First-principles data

formula & space group & case & functional & result \\
\hline
lutetium niobium selenide LuNbSe$_{4}$ & P-6m2 & Ti atom occupying a Nb lattice site (TiNb), doped at 1 in 4, biaxially strained by -1% in the (0001) plane & PBE+D3(BJ) & a-axis lattice constant 3.492 Å; c 13.02 Å; mean dopant–neighbour distance over the 6 closest atoms 2.596 Å; change in cell volume per atom -0.202 % \\
barium cadmium antimonide BaCd$_{2}$Sb$_{2}$ & P-3m1 & - & PBE & E$_{f}$ -0.55 eV atom⁻¹ \\
ordered Ge$_{0.5}$Si$_{0.5}$O$_{2}$(100) slab & C2 & film thickness 4.2 Å & HSE06@PBE & electron affinity 3.50 eV \\
Nb2WTaMo & Amm2 & - & r2SCAN & average volume per atom 17.0 Å^3/atom \\